{"formula": "α-Al2O3", "sg": "R-3c", "case": "As on Al's site, charge +1, spin 1/2, about C3 symmetry, nucleus: Al with 6 O at 1.82 to 1.99 Å, 2.86 Å from the atom with the most spin, mean of 3 alike", "xc": "DD-PBE0 on HSE06 geometries", "remark": "this charge is never the stable one", "²⁷Al CQ [MHz]": -2.56, "net unpaired spin inside the atomic Voronoi polyhedron [electrons]": -0.001}
{"formula": "H transfer from NH3* to iPr-amd* to form HiPr-amd* and NH2* on Co(0001)", "case": "HiPr-amd: N,N'-diisopropylacetamidine, iPr-amd: N,N'-diisopropylacetamidinate", "xc": "harmonic transition-state theory on rev-vdW-DF2", "remark": "this method missed its lab check on barriers", "log10 of the site-normalized forward rate constant in s⁻¹ at unit coverages, 200 °C": 2.5, "log10 of the site-normalized forward rate constant in s⁻¹ at unit coverages, 300 °C": 4.1, "log10 of the site-normalized forward rate constant in s⁻¹ at unit coverages, 400 °C": 5.2, "base-10 logarithm of the per-site reverse rate constant in s⁻¹ at 300 °C and unit coverages": 8.1}
{"formula": "carbon", "sg": "Fd-3m, no. 227", "case": "hydrogen–aluminum defect pair (H_i–Al_C), global-minimum configuration found for each charge state", "xc": "hybrid DFT (HSE06)", "remark": "the pair may not be bound", "lowest principal elastic dipole moment at charge -1 and EF = Ev (positive sign: defect expands the lattice) [eV]": 31.7, "intermediate principal component of the defect elastic dipole in charge state -1, Fermi energy at the valence-band maximum, positive for a defect that expands the host [eV]": 35.3, "maximum eigenvalue of the elastic dipole tensor Pij for q = -1 and EF = E_VBM (positive = expansive) [eV]": 64.5}
{"formula": "reaction AlI3* + CuI* → AlI4* + Cu* on the Al-terminated θ-CuAl2(001) surface", "xc": "r2SCAN+rVV10//rev-vdW-DF2", "remark": "the same calculation in rev-vdW-DF2 missed its lab check; further bonds break past the saddle", "Ea relative to separately adsorbed reactants [eV]": 1.17}
{"formula": "cubic BAs", "sg": "F-43m", "case": "Sn on As's site, charge -1, no free-carrier scattering, 1e20 defects/cm³", "xc": "HSE06 (partly with r2SCAN force constants) + T-matrix and Boltzmann transport", "remark": "the same calculation in r2SCAN missed its lab check on dopants that give free carriers", "kL (T = 200 K) [W/(m·K)]": 275, "kL (T = 400 K) [W/(m·K)]": 170, "kL (T = 600 K) [W/(m·K)]": 133}
{"formula": "hydroxylated (-111) face of monoclinic-phase HfO2 bearing 2.3 terminal and 2.3 bridging OH groups per square nanometer", "case": "Cl atom (bonded to Hf of the surface; accepting an H bond from O) of reacted SiMe3Cl (split into C3H9Si (on O) and Cl (on Hf)), adsorbate coverage of 0.76 per nm²", "xc": "HSE06 ΔSCF on r2SCAN+rVV10 geometries", "remark": "its lab check passed, but had no case like this; other products may be lower", "Cl 2p3/2 binding energy (referenced to the vacuum level of the adsorbate-free surface, calibrated to one measured line) [eV]": 203.20}
{"formula": "a-InGaZnO4 (low density, 4.75 g/cc)", "case": "O atom (bonded to 3 In at 2.00 to 2.09 Å), undefected host, quenched structure no. 5", "xc": "LAK on r2SCAN geometries", "remark": "such values missed their lab check; a learned potential made the glass", "¹⁷O quadrupolar coupling constant C_Q [MHz]": 4.59}
{"formula": "cyclic adsorbate cyclo[CCCCH(O)CHCH] on a Mo(321) slab", "xc": "rev-vdW-DF2", "remark": "this method missed its lab check", "formation energy E_f with respect to gaseous H2O, CH4 and H2 [eV]": 4.98}
{"formula": "dissociation step [Zn(C2H7O7P2)(H2O)4]⁺ = [Zn(C2H6O7P2)(H2O)4] + H⁺ (aqueous)", "case": "ligand, in any protonation state: 1-hydroxyethane-1,1-diphosphonate", "xc": "PBE0-D3(BJ)/SMD//B3LYP-D4 with 12 explicit outer waters", "remark": "the same calculation in ωB97M-V/SMD missed its lab check; the method's mean absolute error on like measurements is 2.2 log units", "pK_a at 25 °C": 1.8}
{"formula": "silanol-terminated SiO2(101) in the α-cristobalite structure, αOH = 4.9 OH/nm² (single silanols only)", "case": "reaction O-SiMe2(NMe2)* + H → O-SiMe(NMe2)* + CH4 (ligand's removal by a hydrogen atom; following O-H* + SiMe2(NMe2)2 → O-SiMe2(NMe2)* + HNMe2; the grafted Si is bonded to one O of the surface), cell cross-section 1.63 nm² parallel to the surface", "xc": "HSE06-D3(BJ)//r2SCAN+rVV10", "remark": "not checked against measurements", "activation barrier relative to the adsorbed state [eV]": 1.21, "relative energy of the transition state (zero = separated reactants) [eV]": 1.19, "reverse barrier height with respect to the products in their adsorbed state [eV]": 1.97, "Ea,overall incl. desorption (largest energy increase from any state to a later one) [eV]": 1.21}
{"formula": "a regular Si-O bond near the interface of SiO2 on Si(001)", "case": "0.7 Å into the amorphous SiO2 from interface 1, total charge 0, reaction: among the atoms of Si-O + H2O, a step that breaks O-H and forms Si-O and O-H", "xc": "r2SCAN + transition-state theory with a kT/h prefactor", "remark": "one path at one site in one model; a more direct path may be much lower; the reactants have a lower arrangement; not checked against measurements", "log₁₀ of the forward reaction rate (s⁻¹) including zero-point energy at 125 °C": 0.4, "log₁₀ of the forward reaction rate (s⁻¹) including zero-point energy at 400 °C": 5.7}
{"formula": "hydroxylated β-Ga2O3(010), with 5.8 terminal OH and 5.8 bridging OH per nm²", "case": "reaction O-H* + Zr(NMe2)4 → O-Zr(NMe2)3* + HNMe2 (first ligand exchange), 1.37 nm² cell", "xc": "HSE06-D3(BJ)//r2SCAN+rVV10", "remark": "not checked against measurements", "best-site reaction energy including product desorption, from separated reactants to separated products (best of the sites found) [eV]": -2.39}
{"formula": "Al_i in amorphous Ni50Zr50", "case": "initial guess: largest voids, structure relaxed, mean across sites", "xc": "RPBE on r2SCAN geometries", "remark": "the same calculation in r2SCAN missed its lab check; a learned potential made the glass; single hops understate the barrier to diffusion", "lowest barrier for a single hop [eV]": 0.93}
{"formula": "aqueous half-reaction [CuO(H2O)4]⁺ + e⁻ ⇌ [Cu(OH)2(H2O)3]", "xc": "r2SCAN-D4/SMD//B3LYP-D4 with 12 explicit outer waters", "remark": "the method's mean absolute error on like measurements is 0.30 V", "standard electrode potential relative to the standard hydrogen electrode (SHE) [V]": 1.94}
{"formula": "the reaction CH3CHNCH3* → CH3CNCH3* + H* on Si-terminated IrSi(011) (axes b < a < c)", "xc": "rev-vdW-DF2", "TS C···H distance (bond cleavage) [Å]": 1.53, "magnitude of the TS imaginary frequency with the slab atoms held fixed [cm⁻¹]": 592, "net Bader charge of the adsorbate at the transition state [e]": -0.65, "zero-point energy correction to the forward activation energy [eV]": -0.14}
{"formula": "amorphous hydrogenated silicon carbonitride (a-SiCN:H) containing 21 at.% hydrogen (Si46N32C26H28 model)", "case": "reaction Si-H + H2O → Si-OH + H2 of one molecule with one Si-H bond, minimum over the sampled bonds of this type", "xc": "rev-vdW-DF2 on r2SCAN+rVV10 geometries", "remark": "the same calculation in r2SCAN+rVV10 missed its lab check on reaction energies; the glass is a bond-switching model; this glass's gap and easiest reactions may be those of defects", "reaction energy (relative to the gas-phase molecule and pristine glass, by-product in the gas phase, negative if exothermic) [eV]": -1.28}
{"formula": "gas-phase dissociative electron attachment e⁻ + C5Me5 → C9H12⁻ (SMILES CC1=C(C)C(C)=C(C)[C]1) + CH3", "case": "parent molecule: pentamethylcyclopentadienyl radical", "xc": "CCSD(T)//ωB97X-D3(BJ)", "remark": "not checked against measurements", "thermochemical threshold at 0 K [eV]": 3.10}
{"formula": "4H-silicon carbide", "sg": "P63mc, no. 186", "case": "vacancy–boron defect pair (V_Si–B_Si), h-site Si next to h-site Si, N↑ − N↓ equivalent to 1 μB with defect charge 0 and 0 μB with defect charge -1", "xc": "HISS", "remark": "the same atoms are lower as another defect; may be a broken-symmetry spin state; the spin is unsure; such values missed their lab check", "photoluminescence linewidth at 0 K for recombination of a conduction-band electron with the defect in charge state 0 [eV]": 0.60, "emission linewidth at 0 K for hole capture by the -1 charge state [eV]": 0.38}
{"formula": "H-covered Ge(001)-2×1, with one Ga atom as the first atom's partner in its dimer", "case": "reaction H* + H* → H2(g) (recombinative desorption) at neighbouring atoms of two dimers in one row (Ge-H and Ge-H), no H on Ga, 2.56 nm² cell", "xc": "rev-vdW-DF2//r2SCAN+rVV10", "remark": "r2SCAN+rVV10 missed its lab check on barriers", "E_act [eV]": 1.32, "reverse barrier height with respect to the products in their adsorbed state [eV]": 0.34}
{"formula": "reaction H2O* + Cl* → HCl* + OH* on Si/Ti-terminated C54-TiSi2(131) (axes a < b < c)", "xc": "harmonic transition-state theory on optB88-vdW//rev-vdW-DF2", "remark": "the same calculation in rev-vdW-DF2 missed its lab check on barriers; freeing the products takes more than this barrier; a reactant or product has no intact minimum", "log10 of the site-normalized forward rate constant in s⁻¹ at unit coverages, 200 °C": 0.1, "log10 of the site-normalized forward rate constant in s⁻¹ at unit coverages, 300 °C": 2.3, "log10 of the site-normalized forward rate constant in s⁻¹ at unit coverages, 400 °C": 3.8}
{"formula": "P21/c-phase HfO2 with 3.12% of the cation sites taken by V and 1.56% of the anion sites taken by N", "case": "no applied stress, one SQS realization with cell contents Hf31VO63N", "xc": "DFT (PBEsol)", "remark": "not checked against measurements", "E − E_Pca2_1 [meV per formula unit]": -61.9}
{"formula": "(0001)-oriented β-Si3N4 with 6.0 NH2 and 6.0 NH surface species per nm²", "case": "band of the symmetric C-H stretch of CH3 bonded to C (mixed with the symmetric C-H stretch of CH2 bonded to two C; one mode per cell) at the reacting site after the step N-H* + Si(nPr)Cl3 → N-Si(nPr)Cl2* + HCl, cell covering 1.5 square nanometres", "xc": "rev-vdW-DF2", "remark": "not checked against measurements; the product may have lower forms", "integrated IR absorption intensity per cell, polarised along the surface normal [km/mol]": 2.8}
{"formula": "argutite (germania)", "case": "hydrogen–vacancy defect pair (H_i–V_Ge), global-minimum configuration found for each charge state", "xc": "hybrid DFT (HSE06)", "remark": "the supercell may bias an open shell's anisotropy; not checked against measurements", "linear strain dependence of the formation energy under in-plane biaxial tension on (001), defect charge -2, Fermi level pinned at the valence band edge [meV/%]": -205, "dE_f/dε for uniaxial stress ∥ [100] (ε > 0 in tension, q = -2, EF = E_VBM, min. over orientations) [meV/%]": -59, "maximum strain derivative of the defect formation energy over orientations, uniaxial tension along [100], charge state -2, Fermi level at the VBM [meV/%]": -54}
{"formula": "gaseous Mo(CH3O)Cl3", "xc": "PBE0-D3(BJ)//ωB97X-D3(BJ)", "remark": "the singlet is spin-contaminated, so the true gap may be twice this", "energy of the singlet state with respect to the triplet state [kJ/mol]": 34.8}
{"formula": "gallium nitride", "case": "strontium substitutional on gallium, direction-averaged, defect charge -1, carrier-phonon scattering not included", "xc": "PBEsol (partly with r2SCAN force constants) + T-matrix and Boltzmann transport", "remark": "the same calculation in r2SCAN missed its lab check on dopants that give free carriers; the defect's scattering is probably a little low; from a small supercell, whose images affect the defect strongly", "defect concentration nd that lowers κL by 10% at 300 K [per cm³]": 3.6e+18, "defect concentration nd that lowers κL by 50% at 300 K [per cm³]": 6.6e+19}
{"formula": "Al(C2H5)2I surface species on an Al3Ta(110) slab with aluminum termination", "xc": "optB88-vdW//rev-vdW-DF2", "remark": "the same calculation in rev-vdW-DF2 missed its lab check; some starts fell apart, so it may be short-lived", "adsorption energy (negative values indicate binding) [eV]": -1.77, "E_f (vs. Al(s), CH4(g), HI(g), H2(g)) [eV]": -0.15}
{"formula": "the gas-phase reaction ZnCl(NEt2) → ZnHCl + EtN=CHMe", "xc": "ωB97M-V//PBE0-D3(BJ)", "remark": "not checked against measurements", "enthalpy of reaction at 298 K [kJ/mol]": 79.2, "ΔG (298 K, 1 bar) [kJ/mol]": 31, "ΔG (500 K, 1 bar) [kJ/mol]": -5, "ΔG (700 K, 1 bar) [kJ/mol]": -41}
{"formula": "Si(111), with one H on each top Si atom", "case": "etch step (*Si)2SiBr2 + Br(g) → (*Si)SiBr3 + *Si• (Br• breaking the Si-Si back bond; once the site has reacted with 1 HBr), 1.15 nm² cell", "xc": "rev-vdW-DF2//r2SCAN+rVV10", "remark": "not checked against measurements; the path was followed in a higher electronic state; without the halogen atom's spin-orbit coupling", "E(product) − E(separated reactants) [eV]": -1.12}
{"formula": "the reaction AlH(CH3)2F* + RhF5* → Al(CH3)2F* + RhHF5* on Al/Rh-terminated RhAl(110)", "xc": "r2SCAN+rVV10//rev-vdW-DF2", "remark": "this method puts whole depositions too far uphill; a pose with a barely broken bond is lower; the surface itself rearranges", "reaction energy with each species adsorbed separately [eV]": 1.59}
{"formula": "wurtzite AlN", "sg": "P63mc", "case": "O on N's site next to interstitial H, charge +1, spin 1/2, about Cs symmetry, nucleus: N with 4 Al at 1.87 to 1.90 Å, 2.33 Å from the atom with the most spin, mean of 2 alike", "xc": "hybrid DFT (HSE06)", "remark": "this charge is never the stable one", "smallest-magnitude principal value of the ¹⁴N hyperfine tensor [MHz]": 5.11, "¹⁴N principal hyperfine coupling constant (middle by magnitude) [MHz]": 5.18, "largest-magnitude principal value of the ¹⁴N hyperfine tensor [MHz]": 15.4, "part of the ¹⁴N hyperfine constant a_iso due to core-electron spin polarization [MHz]": -3.13}
{"formula": "HfZrO4", "sg": "Pc", "case": "interstitial C, an ordered alloy, in the lowest form on its migration path", "xc": "DFT (r2SCAN)", "remark": "a rival form or path lies close; not checked against measurements", "V_rel (q = -2, EF = VBM) [Å³]": 11.6, "relaxation volume in charge state -2 with the Fermi level at the conduction band minimum [Å³]": 7.5}
{"formula": "tetragonal (P42/nmc) HfO2 with La on 6.25% of the cation sites and compensating vacancies on 1.56% of the O sites", "case": "clamped to the polar phase's (111) plane at -2% biaxial strain, in its own lowest orientation, one quasi-random Hf30La2O63 cell", "xc": "r2SCAN+rVV10", "remark": "the tetragonal cell is distorted, and is tetragonal only on average", "mean Z* of La [e]": 4.22, "mean Z* of Hf [e]": 5.22, "mean Z* of O [e]": -2.62}